Calculated properties

MgZn₅O₆ in Cm, copper replacing zinc (site 5 of 5), 1 in 15 by r2SCAN+D3(BJ) → total spin magnetic moment of the cell 1 μ_B, highest spin magnetic moment among all atomic sites 0.660 μ_B
ReMoS₂Te₂ in P3m1 by PBE+D3(BJ) → average DOS within approximately ±0.4 eV of the Fermi level 0.417 states/eV per atom
SnC in P6₃mc, boron replacing carbon (site 2 of 2), 25% B by RPBE → calculated energy gap between occupied and unoccupied states 0.000 eV
TiIrSi₂(010) surface in P2₁/m, 6.0 Å film by PET-MAD-S 1.6 (machine-learned potential) → surface energy σ 1.53 J/m^2
WPdSi in Fmm2 by TPSS → calculated bandgap energy 0.00 eV
MoSi2-type TaNi₂(110) surface, 11.2 Å film by GGA-PBE → surface energy σ 2.11 J/m^2
WMoSi4 in C2/m by MACE-MPA-0 (machine-learned potential) → volume per atom 13.5 Å3/atom
B1 CsI(110) surface, 11.1 Å film by GGA-PBEsol → electron affinity χ 1.62 eV [experiment: CsI (Pm-3m): electron affinity = 0.1 eV]
NbWSe₃Te in P3m1, bromine replacing selenium (site 3 of 3), 1 in 12 by PBE+D3(BJ) → unit-cell parameter a 3.393 Å, unit-cell edge length c 12.88 Å, average distance from the impurity site to the 3 nearest atoms 2.620 Å, relative variation of the volume per atom -0.740 %
W₂MoGe₆ in C222 by DFT-LDA → ΔEf -0.03 eV per atom
wurtzite GaP(101̄0) surface, 6.7 Å film by PBE+D3(BJ)+SOC → ionization potential 5.36 eV [experiment: GaP (F-43m): ionisation energy = 6.01 eV]
Cd₃STe₂(100) surface in I4̄m2, 4.5 Å film by GGA-PBE → mean nearest-neighbor separation 2.644 Å, film thickness (nucleus to nucleus) 3.711 Å, shortest interatomic distance 2.472 Å
YLuSi₂O₇ in C2 by r2SCAN meta-GGA → me* 0.51 m_e
SiGe in P1, Mn substituting for Si (site 5 of 5), 1 in 15 by GGA-PBEsol (remark: doubtful: the k-mesh, or the interpolation on it, may be too coarse) → energy of substitution 2.05 eV
TaMoS₂Te₂ in P6̄m2, bromine replacing tellurium, 1 in 8 by PET-MAD-S 1.6 (machine-learned potential) (remark: doubtful: it includes the strain energy of another functional's geometry) → energy of substitution -1.25 eV
SnBiSbTe₄ in C2/m by rev-vdW-DF2 → volume per atom 33.4 Å3/atom